| Formula | Case | Method | Calculated band-gap energy [eV] |
|---|---|---|---|
| ScAlGe | (100) film, about 8 Å thick (on the ordered crystal's own axes) | DFT-PBEsol | 0.0 |